Calculated properties

splitting of surface-bound SiH2CH3 into surface-bound SiHCH3 and one hydrogen adatom on the molybdenum/silicon-terminated (110) face of tetragonal MoSi2 by rev-vdW-DF2 (remark: this method missed its lab check) -> activation barrier from the adsorbed reactant 0.24 eV
clean Ru(0001) surface, band of the symmetric Ru-Ti stretch of Ti bonded to two Cl and four Ru (mixed with the symmetric Ti-Cl stretch of Cl bonded to Ru and Ti; one mode per cell) at the reacting site after the step TiCl3* → TiCl2* + Cl* (earlier: TiCl4 dissociates at its bond to Cl), 1.0 nm² cell by PBEsol (remark: not checked against measurements; the product may have lower forms) -> infrared intensity (per cell, field normal to the surface) 9.3 km/mol
HN(CH3)2(ads) → N(CH3)2(ads) + H(ads) on Al/Cu-terminated θ-CuAl2(101) by r²SCAN+rVV10//rev-vdW-DF2 (remark: not checked against measurements) -> reaction energy (each species adsorbed separately) -0.32 eV
a free-standing (0001) film of 4 cation layers cut from hexagonal (P-3m1) La2O3, indexed on a 3.9 × 3.9 × 6.1 Å cell, 2×2 cell, with 2 × (O added as a peroxide) on each face per 53 Å² cell by one-shot HSE06 on r²SCAN+rVV10 orbitals and geometries (remark: not checked against measurements; the k-mesh can miss a band edge) -> ionisation energy (mean of both faces) 6.21 eV, electron affinity (mean of both faces) 0.93 eV, calculated band gap (counting any surface states) 5.28 eV
amorphous In-Ga oxide (In:Ga = 1:1), O atom (bonded to 1 In and 2 Ga; 3.15 Å from the defect) at an O vacancy holding one H (charge -1; as H on metal; the missing O was bonded to 1 In and 2 Ga; nearest metals Ga at 1.6 Å, Ga at 1.6 Å, In at 2.3 Å, In at 3.4 Å and Ga at 3.6 Å) by LAK on r²SCAN geometries (remark: such values missed their lab check; a learned potential made the glass; metals trap two of the electrons, and in HSE06 such forms are almost never as stable as charge +1) -> quadrupole coupling C_Q of ¹⁷O 4.61 MHz
bixbyite indium(III) oxide (space group Ia-3, cubic), Mg_In-N_O complex, charge +2, spin 1, on the In site with 6 O at a mean 2.19 Å, about C1 symmetry, nucleus: In with 5 O at 2.10 to 2.17 Å, 3.47 Å from the atom with the most spin by r²SCAN on HSE06 geometries (remark: the isotropic part lacks core polarization) -> isotropic ¹¹⁵In hyperfine coupling a 7.55 MHz, axial ¹¹⁵In hyperfine coupling b (A∥ = a + 2b) 2.07 MHz
zinc-blende AlAs (space group F-43m), interstitial Mg, in the lowest form on its migration path by r2SCAN (remark: not checked against measurements) -> relaxation volume (charge +2, Fermi level at the valence band top) 16.4 Å³, relaxation volume (charge +2, Fermi level at the conduction band bottom) 10.1 Å³
amorphous Al2O3 on amorphous SiO2, O atom (bonded to 1 Si at 1.60 Å and 1 Al at 1.76 Å with an angle of 131°; 5.1 Å from the defect's centre; 0.5 Å into the amorphous Al2O3 from the interface) at an O vacancy (charge 0; 2.6 Å into the amorphous Al2O3 from the interface) in a stack by HSE06 ΔSCF (remark: atoms' shifts narrowly missed their lab check; one small model of the interface) -> core-level O 1s binding-energy shift (relative to the same atom without the defect) -0.07 eV
SiH2CH3 adsorbed on Si-terminated PtSi(011) (b < a < c) precovered with 15.8 Si nm⁻², 1.58 nm² cell by optB88-vdW//rev-vdW-DF2 (remark: the same calculation in rev-vdW-DF2 missed its lab check on clean surfaces; the surface itself rearranges; the layer rearranges into a lower form than its reference; the search may have missed a lower arrangement of the layer) -> formation energy (against CH4(g), SiH4(g) and H2(g)) -0.88 eV, change in adsorption energy from the clean surface (positive if weaker) -0.08 eV
interstitial Ag atom in OSG (SiCOH) with two methyl groups per three Si atoms, charge +1, mean over cells' lowest sites by r2SCAN (remark: this method missed its lab check; the glass is a bond-switching model) -> distance from Ag to its nearest atom 2.27 Å
otherwise uncovered (110) surface of InSb, reaction C2H5* + H* → C2H6(g) (recombinative desorption) at two top atoms that face each other across a trough (In-C2H5 and Sb-H), 1.80 nm² cell by HSE06-D3(BJ)//r²SCAN+rVV10 (remark: not checked against measurements) -> reaction energy (to the separated products) -0.99 eV, reaction energy (to the adsorbed products, before desorption) -1.32 eV, desorption energy of the gaseous product 0.33 eV
β-gallium(III) oxide, Al_Ga-Fe_Ga complex, charge +1, spin 2, on the Ga site with 6 O at a mean 2.00 Å and the Ga site with 6 O at a mean 2.00 Å, about C1 symmetry, nucleus: Fe with 6 O at 1.86 to 2.18 Å, part of the defect and with the most spin by HSE06 (remark: transition-metal guests' couplings missed their lab check; the ground state is unsure; the orbital term is left out, and may be large) -> principal ⁵⁷Fe hyperfine value (smallest in size) -9.69 MHz, principal ⁵⁷Fe hyperfine value (middle in size) -18.8 MHz, principal ⁵⁷Fe hyperfine value (largest in size) -21.1 MHz, core-polarization part of the isotropic ⁵⁷Fe hyperfine coupling -31.5 MHz
gas-phase dissociation Hf(vinyl)(NMe2)3 → Hf(vinyl)(NMe2)2 + NMe2 by PBE0-D3(BJ)//ωB97X-D3(BJ) (remark: not checked against measurements) -> bond dissociation energy at 0 K 4.01 eV
Ru(CH3C(CH2)CH3)Cl3(ad) → RuCl3(ad) + CH3C(CH2)CH3(ad) on RuAl(110) (Al/Ru termination) by r²SCAN+rVV10//rev-vdW-DF2 (remark: this method puts whole depositions too far uphill; the slab's lower magnetic state isn't used) -> reaction energy (each species adsorbed separately) 0.15 eV
amorphous In-Ga-Zn oxide (In:Ga:Zn = 2:1:2), Ga atom (bonded to 4 O; 3.25 Å from the defect) at an O vacancy (charge +2; the missing O was bonded to 1 In, 1 Ga and 1 Zn; nearest metals Ga at 1.9 Å, Zn at 2.0 Å, In at 2.6 Å, Ga at 3.3 Å and Ga at 3.3 Å) by LAK on r²SCAN geometries (remark: such values missed their lab check; a learned potential made the glass; includes a lasting rearrangement of the glass) -> quadrupole coupling C_Q of ⁷¹Ga 17.1 MHz
intermetallic Pt2Al3 (space group P-3m1, trigonal), isolated [2-1-10] wire in vacuum, 0.58 nm in diameter,, 7 atoms per repeat, as Al4Pt3 by RPBE on rescaled r²SCAN geometries (remark: functionals differ widely on its moments) -> largest atomic magnetic moment 0.00 μB